* hexagonal TaW2Mo2C5 (space group P-6m2), P-6m2 configuration, 7% heteroatomic pairs: PBEsol volume 10 Å³ per atom
* tetragonal ordered Ta0.5Nb0.5 (space group P4/nmm), -3% equibiaxial strain in (001), other strain components zero: PET-OMAD-S (machine-learned potential) energy relative to the unstrained cell 35.69 meV/atom, mean in-plane stress, positive in tension -11.62 GPa
* monoclinic RuCo5Ni (space group Cm), uniaxial strain ∥ [010]: +2.4%, transverse dimensions constant: PET-OMat-S (machine-learned potential) energy relative to the unstrained cell 6.380 meV/atom, uniaxial stress, positive in tension 7.280 GPa
* trigonal Ga2InBi3 (space group P-3m1): PBEsol (remark: doubtful: the k-mesh, or the interpolation on it, may be too coarse) density of states within about 0.2 eV of the Fermi level 0.527 states/eV per atom
* trigonal ordered Mg0.5Zn0.5O (space group P3m1), 10 GPa: revPBE volume 12 Å³ per atom
* orthorhombic CoCuGeSi (space group Pmc2_1), uniaxial strain ε = -2.4% along [010]: PBEsol longest distance from Ge to its first shell of neighbours 2.739 Å, mean transverse strain 0.756 %
* orthorhombic PVO4 (space group Cmmm): LDA (remark: not the ground state) magnetic moment 0.2 μB per atom
* HfZrNb2O8 (space group Amm2), +1% biaxial strain in the (001) plane: r2SCAN longest distance from Hf to its first shell of neighbours 2.394 Å, strain normal to the (001) plane -0.475 %
* hexagonal CoCu (space group P6_3/mmc), uniaxial strain ε = +0.8% along [1-100]: MACE-MPA-0 (machine-learned potential) volume 12 Å³ per atom
* hexagonal InB2As3 (space group P-6m2), 4 GPa: r2SCAN+D4 density of states within about 0.4 eV of the Fermi level 0.269 states/eV per atom
* monoclinic TiSiSe4 (space group P2): LDA+U (remark: doubtful: it relaxed to a cell whose proportions differ from the given one's by over 8%) electron effective mass 0.88 electron masses
* tetragonal ordered GaP0.5As0.5 (space group P-4m2): PBE lattice constant a 3.978 Å, lattice constant c 11.24 Å, density 4.580 g/cm³, mean distance to the nearest neighbour 2.428 Å, shortest distance from As to its first shell of neighbours 2.466 Å, longest distance from As to its first shell of neighbours 2.467 Å
* InGaAsSb (space group R3m), +3.6% biaxial strain in the (0001) plane, other dimensions held: PBE lowest optical phonon at the zone centre (negative if imaginary) 43.31 cm⁻¹
* monoclinic ordered Sn0.3Ge0.4Si0.3 (space group Cm), -0.8% isotropic strain within the (100) plane: PBE longest distance from Sn to its first shell of neighbours 2.670 Å, strain normal to the (100) plane 0.397 %
* monoclinic ordered Ge0.5Si0.5O2 (space group P2_1/c), uniaxial strain ε = +1% along [100]: PBE volume 9 Å³ per atom
* orthorhombic Ga7P6As (space group Imm2), uniaxial strain ε = +2% along [100]: PBE longest distance from Ga to its first shell of neighbours 2.472 Å, mean transverse strain -0.429 %
* Sn3Ge2SiN8 (space group C2/m): PBEsol theoretical band gap 1.1 eV
* wurtzite MgTe: PBE0@PBE theoretical smallest direct gap 3.905 eV; vs observed: band gap = 3.49 eV (β, wurtzite, direct)
* tetragonal ordered Sn0.5Ge0.5S (space group P4/mmm): PBEsol density 4.966 g/cm³, mean distance to the nearest neighbour 2.774 Å, lattice constant a 3.924 Å, lattice constant c 5.548 Å, mean distance from the S site to its 6 nearest neighbours 2.774 Å
* ScSbSeTe2, atomically thin sheet, +4% in-plane biaxial strain: r2SCAN hole mass (harmonic mean over directions) 0.482 m_e, energy relative to the unstrained cell 24.73 meV/atom, mean in-plane stress, positive in tension 3.070 N/m
* cubic ScNiBi (space group F-43m), in the ScNiSb lattice: PBEsol theoretical band gap 0.2 eV
* Hf3S5Te, atomically thin sheet: PBE lowest optical phonon at the zone centre (negative if imaginary) 52.17 cm⁻¹
* tetragonal Ge4O5 (space group I4/m): PBE density 4.620 g/cm³, mean distance to the nearest neighbour 1.989 Å, lattice constant a 8.444 Å, lattice constant c 3.735 Å, mean distance from the Ge site to its 6 nearest neighbours 2.410 Å
* tetragonal Bi2O3 (space group P-42_1c): PBE+D3(BJ) theoretical band gap 1.6 eV; vs observed: band gap = 2.58 eV (β, tetragonal)